Calculated properties

substitutional Al on a Si site at the C54 TiSi2(001)/bilayer graphene coincidence interface, substituting on the most open Si site, one solute atom per 0.59 nm², matched at 1:4 surface cells, rotated by 0.1°, graphene strained by -2.8% and -3.4%, with a the shortest axis and c the longest
functional: r2SCAN+rVV10
remark: not checked against measurements; an idealized interface, with no sites tried inside the graphene
solute segregation energy, referenced to a substitutional site in bulk TiSi2 (negative values favour segregation): -0.23 eV